Calculated properties

An N atom (bonded to 2 C and Si, and to Ga of the surface) of intact adsorbed SiMe3(NMe2) on clean GaN(10-10) surface (adsorption density 1.01 nm⁻²) was studied in r2SCAN ΔSCF on r2SCAN+rVV10 geometries (remark: its lab check passed, but had no case like this; at best metastable, as a reacted form is lower), where its N 1s binding energy (referenced to the vacuum level of the adsorbate-free surface, calibrated to one measured line) equals 404.75 eV, its N 1s BE shift from the substrate signal equals 2.96 eV, its initial-state term of ΔEB(N 1s) relative to the substrate line equals 1.94 eV and its N 1s final-state shift vs. the substrate line equals 1.02 eV. Within PBEsol ΔSCF on r2SCAN+rVV10 geometries, an N atom (bonded to 2 C and Si, and to Hf of the surface; one of 2 alike) of intact adsorbed SiH2(NEt2)2 on surface-hydroxylated m-HfO2(-111) (2.3 OH_t and 2.3 OH_br per nm²) (adsorption density 0.57 nm⁻²) (remark: its lab check passed, but had no case like this) is found to have a N 1s binding energy (referenced to the vacuum level of the adsorbate-free surface, calibrated to one measured line) of 402.99 eV. A surface N atom (bonded to 2 Si, and to Si of the adsorbate; 0.2 Å below the adsorbate-free surface's top heavy atom) beside the adsorbed product of the step SiCl3* → SiCl2* + Cl* (earlier: Si2Cl6 dissociates at its bond to SiCl3; SiCl3 = trichlorosilyl) on clean β-Si3N4(0001) surface (adsorption density 0.67 nm⁻²) was studied in HSE06 ΔSCF on r2SCAN+rVV10 geometries (remark: its lab check passed, but had no case like this; the surface is metastable, as it has a lower form; the product may have lower forms), where its N 1s binding energy (referenced to the vacuum level of the adsorbate-free surface, calibrated to one measured line) equals 403.59 eV and its N 1s BE shift from the substrate signal equals 0.93 eV. An N atom (in C8H24N4Ta; bonded to 2 C and Ta; N-C 1.45 to 1.46 Å, N-Ta 2.04 Å) of the adsorbed product of the step Ta(NMe2)5 → Ta(NMe2)4* + NMe2* on bare Ge(100), with buckled dimers (p(2×2)) (coverage 0.78 per nm²) was studied in r2SCAN ΔSCF on r2SCAN+rVV10 geometries (remark: its lab check passed, but had no case like this; the product may have lower forms), where its N 1s binding energy (referenced to the vacuum level of the adsorbate-free surface, calibrated to one measured line) equals 403.28 eV. Within r2SCAN ΔSCF on r2SCAN+rVV10 geometries, a surface N atom (bonded to 3 Ti; accepting an H bond from N; 0.1 Å above the adsorbate-free surface's top heavy atom) beside reacted NF3 (split into F2HN (with H from the slab, with no bond to the surface) and F (on Ti)) on fully NH-covered TiN(111), with NH on the N sites that continue the bulk lattice (adsorption density 1.08 nm⁻²) (remark: its lab check passed, but had no case like this; an idealized termination; other products may be lower) is found to have a N 1s core-level binding energy (CLBE, Fermi-level reference, aligned to one measured peak) of 395.88 eV, a N 1s BE shift from the substrate signal of -1.33 eV, an initial-state term of ΔEB(N 1s) relative to the substrate line of -1.45 eV and a N 1s final-state shift vs. the substrate line of 0.12 eV. An N atom (in N2, which has no bond to the surface; bonded to N; one of 2 alike) of reacted N2O (split into N2 (with no bond to the surface) and O (on Si)) on fully H-covered Si(110) (one terminal H per top Si) (adsorption density 0.80 nm⁻²) was studied in r2SCAN ΔSCF on r2SCAN+rVV10 geometries (remark: other products may be lower; less sure, as electrons probably drifted into a level that the hole pulls down; a charge-transfer final state, so the main line may lie higher), where its N 1s binding energy (referenced to the vacuum level of the adsorbate-free surface, calibrated to one measured line) equals 406.02 eV. Within r2SCAN ΔSCF on r2SCAN+rVV10 geometries, an N atom (in C6H17HfN2O; bonded to 2 C and Hf; accepting an H bond from O; one of 2 alike) of the adsorbed product of the step O-Hf(NEtMe)3* + H2O → O-Hf(NEtMe)2(OH)* + HNEtMe (earlier: Hf(NEtMe)4 binds at O-H and loses NEtMe as HNEtMe) on (0001) face of hexagonal-phase La2O3 after hydroxylation, with OH at an areal density of 10.0 nm⁻² (adsorption density 0.83 nm⁻²) (remark: its lab check passed, but had no case like this; one of several forms of this termination; the surface is metastable, as it has a lower form; the product may have lower forms; a little less sure, as it converged slowly) is found to have a N 1s binding energy (referenced to the vacuum level of the adsorbate-free surface, calibrated to one measured line) of 400.95 eV. Within r2SCAN ΔSCF on r2SCAN+rVV10 geometries, an N atom (bonded to 2 C and Hf; N-C 1.45 Å, N-Hf 2.04 Å) of intact adsorbed Hf(NEtMe)4 on adsorbate-free Cu(111) (adsorption density 0.67 nm⁻²) (remark: its lab check passed, but had no case like this) is found to have a N 1s core-level binding energy (CLBE, Fermi-level reference, aligned to one measured peak) of 397.85 eV. An N atom (bonded to 2 H and C, and to Al of the surface) of intact adsorbed EtNH2 on clean NiAl(110) surface (adsorption density 1.08 nm⁻²) was studied in PBEsol ΔSCF on r2SCAN+rVV10 geometries (remark: its lab check passed, but had no case like this), where its N 1s core-level binding energy (CLBE, Fermi-level reference, aligned to one measured peak) equals 400.23 eV. Within PBEsol ΔSCF on r2SCAN+rVV10 geometries, an N atom (bonded to H and 2 C, and to Si of the surface) of intact adsorbed HNMe2 on amorphous SiO2 with 4.1 F atoms/nm² (adsorption density 0.69 nm⁻²) (remark: its lab check passed, but had no case like this; one small patch, and a learned potential made the glass; the surface is metastable, as it has a lower form) is found to have a N 1s binding energy (referenced to the vacuum level of the adsorbate-free surface, calibrated to one measured line) of 407.01 eV. Within HSE06 ΔSCF on r2SCAN+rVV10 geometries, an N atom (bonded to 2 C and Si) of intact adsorbed SiMe2(NMe2)2 on clean Cu2O(111) surface (adsorption density 0.81 nm⁻²) (remark: its lab check passed, but had no case like this; another termination may be more stable; the surface is metastable, as it has a lower form) is found to have a N 1s binding energy (referenced to the vacuum level of the adsorbate-free surface, calibrated to one measured line) of 404.06 eV. An N atom (bonded to H, C and Si) of intact adsorbed SiH2(NHtBu)2 on bare C54-TiSi2(001) (coverage 0.64 per nm²) was studied in r2SCAN ΔSCF on r2SCAN+rVV10 geometries (remark: its lab check passed, but had no case like this; the thin slab distorts; the surface is metastable, as it has a lower form; at best metastable, as a reacted form is lower), where its N 1s core-level binding energy (CLBE, Fermi-level reference, aligned to one measured peak) equals 398.60 eV.